First-principles data

| Crystal | Case | Theory | Remark | Result |
|---|---|---|---|---|
| phosphorus-doped 4H-SiC (P6_3mc) with [P_C] = 3.8×10²⁰ cm⁻³ (0.781% of that sublattice) | ordered array of neutral impurities on quasi-cubic (k) sites, 4 nearest-neighbor Si, pure host's r2SCAN lattice, local symmetry 3m, spin-orbit coupling neglected | TASK on r²SCAN geometries | not checked against measurements; another form is close in energy, and other methods may prefer it | doping-induced valence band edge shift (aligned at the host cores) -0.003 eV; spectral weight PKm(k) of the valence band edge state 99 %; P share of the VB edge 0.6 %; host-core-aligned shift of the conduction band minimum (CBM) with doping -0.050 eV; remaining spectral weight at the bottom of the conduction band 92 %; atom-projected weight of P at the conduction band edge EC 1.5 % |
| Sb-doped SnO2 (P42/mnm, 3.12% of Sn sites substituted, 8.6×10²⁰ cm⁻³) | neutral dopants in a periodic supercell, undoped r2SCAN lattice parameters, without SOC | HSE06 on r²SCAN geometries | not checked against measurements | doping-induced valence band edge shift (aligned at the host cores) -0.034 eV; spectral weight PKm(k) of the valence band edge state 98 %; Sb share of the VB edge 0.0 %; host-core-aligned shift of the conduction band minimum (CBM) with doping -0.225 eV; remaining spectral weight at the bottom of the conduction band 98 %; atom-projected weight of Sb at the conduction band edge EC 4.1 % |